First-principles data

beta-V2N, (10-10) surface plane, a half-occupied layer of V2N termination above V2N by r²SCAN => tensile surface stress averaged over directions 0.5 N/m
orthorhombic mercury cadmium sulfide (HgCd2S3) (No. 36), iron substituting for cadmium by r2SCAN+rVV10 with HSE06 band edges (remark: further charges may be stable) => emission width at 300 K (hole capture at charge 0) 0.28 eV
rhombohedral Sr6BiAl(BO3)6 (No. 148), (10-11) surface plane, a half-occupied layer of AlO2 termination above O by r²SCAN => surface energy 1.25 J/m²
triclinic C13H13AgN4O3S (No. 2), (-111) surface plane, H (out of C2H) termination above O (out of OH), a half-occupied layer of C2H2, H (out of OH), 2 C (out of C2H) and H, from the bulk band edges by r2SCAN+rVV10 => ionization energy 5.32 eV